KAlS2 [I-4m2] / DFT-LDA / computed VBM–CBM gap: 2.4 eV
Ba1 Ga2 Ni1 [R-3m, No. 166], on the lattice of BaIrGa2 / rev-vdW-DF2 / computed VBM–CBM gap: 0.0 eV